| Crystal | Functional | Remark | Enthalpic barrier at 298 K from infinitely separated reactants along the singlet reaction path [kJ mol⁻¹] |
|---|---|---|---|
| protonolysis reaction RhCl(CO)2(g) + H2O2(g) → Rh(OOH)(CO)2(g) + HCl(g) | CCSD(T)//ωB97X-D3(BJ) | the same calculation in ωB97M-V missed its lab check on activation energies; its basis overbinds saddles with such heavy atoms, so the barrier is probably too low | 8.3 |